Calculated properties

Compound & Theory & Remark & Result \\
\hline
homogeneous gas-phase protolytic reaction between MoO(NH₂)₃Cl and NH₃ producing MoO(NH₂)₄ and HCl & collision-limit rate theory on ωB97M-V//ωB97X-D3(BJ) & this method missed its lab check on rates; no saddle was found, and the real rate may be far lower & log10 of an upper bound on the fraction of collisions that lead to reaction at 100 °C in the high-pressure limit -14.4; log10 of an upper bound on the fraction of collisions that lead to reaction at 200 °C in the high-pressure limit -11.4; log10 of an upper bound on the fraction of collisions that lead to reaction at 300 °C in the high-pressure limit -9.4; log10 of an upper bound on the fraction of collisions that lead to reaction at 400 °C in the high-pressure limit -8.0 \\
gas-phase abstraction Al(N(CH₃)₂)3 + Br → Al(CH₃NCH₂)(N(CH₃)₂)2 + HBr & collision-limit rate theory on ωB97M-V//ωB97X-D3(BJ) & no saddle was found, and the real rate may be far lower; the pair may be trapped as a complex & log10 of an upper bound on the fraction of collisions that lead to reaction at 100 °C in the high-pressure limit -0.4; log10 of an upper bound on the fraction of collisions that lead to reaction at 200 °C in the high-pressure limit -0.1; log10 of an upper bound on the fraction of collisions that lead to reaction at 300 °C in the high-pressure limit -0.1 \\
the gas-phase ligand exchange Zr(C2H5)F3 + Zn(C2H5)2 → Zr(C2H5)2F2 + Zn(C2H5)F & collision-limit rate theory on ωB97M-V//ωB97X-D3(BJ) & not checked against measurements; no saddle was found, and the real rate may be far lower & log10 of an upper bound on the fraction of collisions that lead to reaction at 100 °C in the high-pressure limit -16.0; log10 of an upper bound on the fraction of collisions that lead to reaction at 200 °C in the high-pressure limit -12.6; log10 of an upper bound on the fraction of collisions that lead to reaction at 300 °C in the high-pressure limit -10.4; log10 of an upper bound on the fraction of collisions that lead to reaction at 400 °C in the high-pressure limit -8.9 \\